DFT results

At the DFT (r2SCAN) level, a neutral La vacancy in La$_{2}$RhPtP$_{2}$ (P3m1) (supercell size: 54 atoms, reference: pure elements) shows a formation energy E$_{f}$ of 5.01 eV. At the DFT (r2SCAN) level, a neutral Mn vacancy in Ba2MnS3 (Pnma) (48-atom cell, from the pure elements) (remark: not the ground state) shows a formation energy E$_{f}$ of 3.54 eV. At the hybrid DFT (HSE06) level, a neutral N interstitial defect in Ta$_{4}$Nb$_{2}$C$_{3}$ (P31m) (supercell size: 27 atoms, reference: pure elements) (remark: doubtful: it includes the strain energy of another functional's geometry) shows a formation energy E$_{f}$ of -1.48 eV. At the DFT-PBEsol level, a neutral Rb vacancy in Rb2ScInBr6 (R-3) (30-atom cell, from the pure elements) shows a formation energy E$_{f}$ of 3.70 eV.